Simulation summary

Within harmonic transition-state theory on RPBE//rev-vdW-DF2, the reaction Al(N(CH3)2)3I* → Al(N(CH3)2)3* + I* on Al/Cu-terminated θ-CuAl2(101) is found to have a log10 of the forward rate constant in s⁻¹ at 200 °C of 9.3, a log10 of the forward rate constant in s⁻¹ at 300 °C of 10.0, a log10 of the forward rate constant in s⁻¹ at 400 °C of 10.5 and a lg(k_rev/s⁻¹) at 300 °C, site-normalised, unit coverages of 1.9.

Within rev-vdW-DF2, titanium cluster (n = 5) on a monolayer MoSe2 support (lowest-energy structure found, unreacted with the surface) (remark: the same calculation in r2SCAN+rVV10 missed its lab check; rests on an intact structure that is metastable against reacting with the surface) is found to have a binding energy per atom relative to isolated adatoms (positive = bound) of 1.39 eV, a detachment energy of one atom to an isolated adatom of 1.61 eV, an E_form per atom (vs. bulk metal) of 1.81 eV, a binding energy per atom relative to free atoms (positive = bound) of 3.58 eV and an energy required to break up into separate 3- and 2-atom clusters on the surface of 1.64 eV.

Within r2SCAN with semicore states, a Ga atom (bonded to 4 O at 1.83 to 1.85 Å) in amorphous ternary oxide containing indium and gallium in a mole ratio of 1 to 2 (quenched sample no. 6, free of defects) (remark: such values missed their lab check; a learned potential made the glass) is found to have a quadrupole interaction constant C_Q of the ⁷¹Ga nucleus of 18.5 MHz.

Within r²SCAN, Ni_Ga at the As core of the vacancy-type Frank partial in gallium monoarsenide (GaAs) in F-43m (b = 1/3⟨111⟩, line direction ⟨110⟩, stacking fault on (111), lowest-energy core structure found, one defect per 16.0 Å of dislocation line) (remark: not checked against measurements; includes the potential of a charged line, which depends on the cell) is found to have a charge transition level ε(+1/0) at the dislocation core, relative to the bulk VBM of 0.13 eV and a charge transition level ε(0/-1) at the dislocation core, relative to the bulk VBM of 0.42 eV.